Computed values

W$_5$Nb$_8$Sn$_4$O$_{39}$ in P4, #75, N$_\text{O}$ defect by r2SCAN, against HSE06's band edges → defect's donor level, below the conduction-band bottom 1.40 eV, dopant acceptor level above the valence-band top 0.81 eV, defect's deepest level, from the nearer band edge 0.81 eV